Calculated properties

PBEsol+D3+SOC predicts that AsSeI (P3m1) has an electron effective mass of 0.56 m_e.
TASK gives ZnCd3STe3 (P3m1) an electron effective mass of 0.19 m_e.
r²SCAN predicts that Al₂PBi (Pmc2₁) (remark: doubtful) has an electron effective mass of 0.18 m_e.
r²SCAN gives RbTlGe₂Cl₆ (R3) (remark: doubtful: it relaxed to a cell whose proportions differ from the given one's by over 8%) an electron effective mass of 0.98 m_e.
r²SCAN+SOC predicts that InBAl6N8 (P3m1) has an electron effective mass of 0.49 m_e.
WC predicts that Na4BaP2 (R-3m) has an electron effective mass of 0.12 m_e.
r²SCAN predicts that NaBeP (P-6m2) has an electron effective mass of 0.40 m_e.
MS1 gives SrCaZnN₂ (I4mm) an electron effective mass of 0.37 m_e.
r²SCAN predicts that Sr₃Ca₃PbS₈ (R3̄m) has an electron effective mass of 0.30 m_e.
GGA-PBEsol gives Ag₄Ge₂S₄TeSe (Cm) an electron effective mass of 0.07 m_e.
r²SCAN predicts that Rb₂K₂Ag₂AsP (Pm) has an electron effective mass of 0.42 m_e.
WC gives CaBiS₂Cl (C2/m) an electron effective mass of 0.35 m_e.